First-principles data

reaction SiHBr* → SiH* + Br* on Si-terminated ZrSi2(021) (axes c < a < b) by rev-vdW-DF2 (remark: this method missed its lab check) => activation barrier from the adsorbed reactant 0.21 eV
AlMe3 adsorbed on AlN(10-10), with one F on each top Al and one H on each top N, coverage 1.08 per nm², intact by rev-vdW-DF2//r²SCAN+rVV10 (remark: not checked against measurements) => adsorption energy (against half a free Al2Me6 molecule) -0.31 eV